Calculated properties

Crystal  Space group  Case  Functional  Remark  Result
CsLiCdS₂  P3m1  -  DFT-PBEsol  -  long-wavelength refractive index (mean over directions) 2.204
CsZn4BiAs2  P4/mmm  +2% uniaxial strain along [001]  DFT (LDA)  -  lowest optical phonon at the zone centre (negative if imaginary) -41.46 cm⁻¹
TiNi₆Cd  P4/mmm  -  DFT-PBEsol  -  net magnetic moment 0.13 μB per atom
BeCdGeSO₃  P1  -  DFT-HSE06  doubtful  hole mass (harmonic mean over directions) 1.915 m_e